According to LDA, the (100) surface of ZrGa₃ (space group I4/mmm) (5.8 Å film) has a density of states within about 0.2 eV of the Fermi level of 0.655 states/eV per atom.

According to PET-OMat-S (machine-learned potential), the (100) surface of RuCuAl₄ (space group P4/nmm) (6.2 Å film) has a surface energy of 1.3 J/m².

According to LDA, a neutral arsenic vacancy defect (Vac_As) (site 2 of 4) in Ga₅AlAs₄Sb₂ (space group P1) (24-atom cell) has a calculated gap between filled and empty levels of 0.000 eV.

According to PBE, LuGe2NbO8 (space group I-4m2) has a shear modulus (Hill average) of 79.31 GPa, a Young's modulus (Hill average) of 207.6 GPa, an elastic constant C11 of 316.0 GPa, an elastic constant C12 of 64.20 GPa, an elastic constant C13 of 122.0 GPa and an elastic constant C33 of 414.9 GPa.